## hexagonal Ge3Si3N8 in P-6, neutral point defect V_N (next to 2 Ge and 1 Si), 28-atom cell
DFT (PBEsol) results
remark: doubtful
total spin moment ms of the cell: 0.167 Bohr magnetons
maximum local spin moment: 0.037 Bohr magnetons

## SnPtS4 in P3m1, Ta substituting for Sn (site 1 of 2), 1 in 6
PBE+D3(BJ) results
remark: doubtful
total spin moment ms of the cell: 0.228 Bohr magnetons
maximum local spin moment: 0.073 Bohr magnetons

## triclinic Na2AgBi3S6 in P-1, neutral point defect V_Bi (site 1 of 2), 24-atom cell
PBE+D3(BJ) results
remark: doubtful: the moment doesn't fit the electron count, so bands are partly filled on this k-mesh
total spin moment ms of the cell: 0.684 Bohr magnetons
maximum local spin moment: 0.158 Bohr magnetons

## orthorhombic boron nitride (BN) in Fmm2, neutral point defect V_N, 24-atom cell
DFT (r2SCAN) results
total spin moment ms of the cell: 0.989 Bohr magnetons
maximum local spin moment: 0.106 Bohr magnetons

## Cs2ClBr in P4/mmm, neutral Cs vacancy, 32-atom cell
DFT (r2SCAN) results
total spin moment ms of the cell: 0.944 Bohr magnetons
maximum local spin moment: 0.065 Bohr magnetons

## Zr3Ge3N8 in R3, neutral N vacancy (next to 3 Ge), 28-atom cell
DFT (LDA) results
remark: doubtful: the moment doesn't fit the electron count, so bands are partly filled on this k-mesh
total spin moment ms of the cell: 0.760 Bohr magnetons
maximum local spin moment: 0.126 Bohr magnetons

## defect chalcopyrite mercury gallium selenide, point defect Bi_Se, 5% Bi
DFT (LDA) results
total spin moment ms of the cell: 0.978 Bohr magnetons
maximum local spin moment: 0.495 Bohr magnetons

## beta-Si3N4 in P63/m, neutral N vacancy (site 2 of 2), 28-atom cell
DFT (PBEsol) results
remark: doubtful
total spin moment ms of the cell: 0.310 Bohr magnetons
maximum local spin moment: 0.043 Bohr magnetons

## RbH in I4/mmm, neutral Rb interstitial, under -2% of biaxial strain in the (001) plane, 32-atom cell
PBE+D3 results
remark: doubtful
total spin moment ms of the cell: 0.000 Bohr magnetons
maximum local spin moment: 0.000 Bohr magnetons

## InSbNi2O6 in R3, Sn substituting for In, 1 in 4
DFT (PBEsol) results
remark: doubtful
total spin moment ms of the cell: 0.430 Bohr magnetons
maximum local spin moment: 1.389 Bohr magnetons

## tetragonal TiNbO4 in I-4m2, point defect Zr_Ti, 1 in 5
hybrid DFT (HSE06) results
total spin moment ms of the cell: 3.907 Bohr magnetons
maximum local spin moment: 0.575 Bohr magnetons

## Sc3AlN4 in R-3m, Cd substituting for Al, 1 in 4
DFT (PBE) results
remark: doubtful
total spin moment ms of the cell: 0.326 Bohr magnetons
maximum local spin moment: 0.033 Bohr magnetons